Simulation summary

crystal; space group; system; method; remark; result; experiment
Mn₅B₃; I4/mcm; -; r2SCAN meta-GGA; -; "∂Pa/∂T at constant strain at 300 K 5.5 MPa/K; thermal pressure coefficient along the b axis at 300 K 5.5 MPa/K; c-axis thermal pressure coefficient at 300 K 5.4 MPa/K"; -
sarcopside-type Mg₃(PO₄)₂; -; p-type transport; r2SCAN + SOC; The holes are so heavy that they may hop rather than move in bands, which the calculation assumes; "maximum PF/τ at 300 K 15 ×10¹⁰ W/(m K² s); maximum PF/τ at 600 K 18 ×10¹⁰ W/(m K² s); maximum PF/τ at 900 K 17 ×10¹⁰ W/(m K² s)"; -
Ho2Be2SiO7; P-421m; -; r2SCAN meta-GGA; -; max. polar LO freq. 1108 cm^-1; -
BiMgO₃; P2₁/c; -; HSE06 hybrid DFT; -; "electronic dielectric constant 5.21; index of refraction 2.28; refractive index anisotropy (Δn) 0.160; below-gap reflectance 0.153; electronic polarisability 8.92 Å³ per formula unit"; -
LuBiO₃; Pnma; mobile electrons; HSE06 + SOC; -; "maximum PF/τ at 300 K 16 ×10¹⁰ W/(m K² s); maximum PF/τ at 600 K 30 ×10¹⁰ W/(m K² s); maximum PF/τ at 900 K 37 ×10¹⁰ W/(m K² s)"; -
AgGaSnS4; I-4; -; r2SCAN+rVV10; -; "rms displacement of Ag along c at 298 K 0.160 Å; root mean square atomic displacement (Ag, ⊥ c, 298 K) 0.161 Å; rms displacement of Ga along c at 298 K 0.110 Å; root mean square atomic displacement (Ga, ⊥ c, 298 K) 0.122 Å; rms displacement of Sn along c at 298 K 0.112 Å; root mean square atomic displacement (Sn, ⊥ c, 298 K) 0.107 Å"; -
MgGaAlTe₄; I-4; -; r2SCAN meta-GGA; -; "powder d_eff 43.9 pm/V; max. d_SHG (all polarizations parallel) 59.9 pm/V; Miller's rule coefficient Δ 0.195 pm/V"; -
Cu₂ZnSiTe₂S₂; C2; -; r2SCAN meta-GGA; -; "max. thickness-shear k² 0.1 %; highest e31,f under substrate clamping 0.07 C/m²; largest piezoelectric energy harvesting (PEH) figure of merit 0.1 GPa"; -
Cu₃PSe₄; I-42m; p-type transport; r2SCAN + SOC; The undoped crystal's own electrons and holes change the coefficient by 10 μV/K or more up to 10¹⁸ per cm³ at 300 K, up to 10¹⁹ at 600 K and up to 10²⁰ at 900 K, and the second set's often at heavier doping and lower temperature too. Those values, of which some even have their sign reversed, hang on the gap, and on giving electrons and holes the same relaxation time. r2SCAN usually makes a gap too narrow. HSE06 gives these bands a gap of 0.89 eV; "S at carrier concentration 1e+18 cm⁻³ and T = 300 K 469 μV K⁻¹; S at carrier concentration 1e+19 cm⁻³ and T = 300 K 342 μV K⁻¹; S at carrier concentration 1e+20 cm⁻³ and T = 300 K 179 μV K⁻¹; S at carrier concentration 1e+21 cm⁻³ and T = 300 K 66 μV K⁻¹"; -
Nb₂Te₃; C2/m; for T = 300 K; r2SCAN+rVV10; "metallic, and in good metals electrons carry most of the heat; the lattice part leaves out scattering by electrons, so may be too high"; "lattice thermal conductivity (κl) along [100] 1.8 W m⁻¹ K⁻¹; LTC along the b-axis 3.3 W m⁻¹ K⁻¹; κph ∥ c 2.9 W m⁻¹ K⁻¹"; -
rock-salt CsF; Fm-3m; -; r2SCAN meta-GGA; -; "electronic dielectric constant 2.27; ε0 − ε∞ 6.09; index of refraction 1.51; refractive index anisotropy (Δn) 0.000; below-gap reflectance 0.041; electronic polarisability 3.87 Å³ per formula unit"; electronic permittivity 2.16, refractive index 1.478 (cubic, at 589 nm, 298 K)
RbAuS; Cmcm; -; r2SCAN+rVV10; -; "root-mean-square displacement of rubidium atoms along a at 298 K 0.174 Å; root-mean-square displacement of rubidium atoms along b at 298 K 0.151 Å; rms displacement of Rb along c at 298 K 0.178 Å; root-mean-square displacement of gold atoms along a at 298 K 0.159 Å; root-mean-square displacement of gold atoms along b at 298 K 0.141 Å; rms displacement of Au along c at 298 K 0.150 Å"; -
Cu₂ZnTiS₄; I-42m; p-type transport; HSE06 + SOC; -; "maximum PF/τ at 300 K 13 ×10¹⁰ W/(m K² s); maximum PF/τ at 600 K 36 ×10¹⁰ W/(m K² s); maximum PF/τ at 900 K 48 ×10¹⁰ W/(m K² s)"; -
chalcopyrite ZnSnAs₂; -; mobile electrons; r2SCAN + SOC; The undoped crystal's own electrons and holes change the coefficient by 10 μV/K or more up to 10¹⁸ per cm³ at 900 K, and the second set's often at heavier doping and lower temperature too. Those values hang on the gap, and on giving electrons and holes the same relaxation time. r2SCAN usually makes a gap too narrow. HSE06 gives these bands a gap of 0.71 eV; "maximum PF/τ at 300 K 0.98 ×10¹⁰ W/(m K² s); maximum PF/τ at 600 K 10 ×10¹⁰ W/(m K² s); maximum PF/τ at 900 K 30 ×10¹⁰ W/(m K² s)"; -
GaF₃; Cmcm; mobile electrons; r2SCAN + SOC; -; "S at carrier concentration 1e+18 cm⁻³ and T = 300 K -408 μV K⁻¹; S at carrier concentration 1e+19 cm⁻³ and T = 300 K -217 μV K⁻¹; S at carrier concentration 1e+20 cm⁻³ and T = 300 K -70 μV K⁻¹"; -
Yb₂FeS₄ thiospinel; -; for T = 300 K; r2SCAN meta-GGA; -; "median mean free path of heat-carrying phonons 130 nm; median phonon group velocity (heat-carrying modes) 2.3 km/s; median relaxation time τ of the heat carriers 46 ps"; -
BaSF; C2/m; -; r2SCAN meta-GGA; -; "axial strain εa (%) at a volume strain of 1% 0.28; per cent change in b-axis length for a unit-cell volume change of 1 per cent 0.27; Δc/c (%) per 1% ΔV/V 0.41"; -
SrCrF₄; I4/mcm; -; r2SCAN+U; -; "rms displacement of Sr along c at 298 K 0.091 Å; root mean square atomic displacement (Sr, ⊥ c, 298 K) 0.086 Å; rms displacement of Cr along c at 298 K 0.083 Å; root mean square atomic displacement (Cr, ⊥ c, 298 K) 0.103 Å; rms displacement of F along c at 298 K 0.125 Å; root mean square atomic displacement (F, ⊥ c, 298 K) 0.121 Å"; -
epsilon-TaN; P-62m; -; r2SCAN + SOC; The undoped crystal's own electrons and holes change the coefficient by 10 μV/K or more up to 10²⁰ per cm³ at 300 K, up to 10²¹ at 600 K and up to 10²¹ at 900 K, and the second set's often at heavier doping and lower temperature too. Those values, of which some even have their sign reversed, hang on the overlap, and on giving electrons and holes the same relaxation time. r2SCAN can close a real gap. HSE06 gives these bands no gap; "equilibrium electron-hole pair density of the undoped crystal at 300 K 2e+21 cm^-3; equilibrium electron-hole pair density of the undoped crystal at 600 K 2e+21 cm^-3; equilibrium electron-hole pair density of the undoped crystal at 900 K 2e+21 cm^-3"; -
Y2NiTiO6; P21/c; at 600 K; r2SCAN+U; -; "cubic force at classical thermal amplitudes (% of harmonic) 20; Γ_4ph as a percentage of Γ_total for heat-carrying phonons 12; coherences' conductivity κC as a percentage of total lattice thermal conductivity 25"; -
Zn₄P₆N₁₂Te; I-43m; -; r2SCAN meta-GGA; -; "powder d_eff 2.65 pm/V; max. d_SHG (all polarizations parallel) 3.62 pm/V; index of refraction 2.106; Miller's rule coefficient Δ 0.065 pm/V"; -
SrPd4O8; R-3m; at 600 K; r2SCAN meta-GGA; -; "median mean free path of heat-carrying phonons 9.9 nm; median phonon group velocity (heat-carrying modes) 2.7 km/s; median relaxation time τ of the heat carriers 3.6 ps"; -
AgScHfS₄; Imma; -; HSE06 + SOC; -; equilibrium electron-hole pair density of the undoped crystal at 900 K 4.3e+15 cm^-3; -
Mg4Se3S; Pm-3m; holes; r2SCAN + SOC; -; "S at carrier concentration 1e+18 cm⁻³ and T = 900 K 751 μV K⁻¹; S at carrier concentration 1e+19 cm⁻³ and T = 900 K 553 μV K⁻¹; S at carrier concentration 1e+20 cm⁻³ and T = 900 K 357 μV K⁻¹; S at carrier concentration 1e+21 cm⁻³ and T = 900 K 183 μV K⁻¹"; -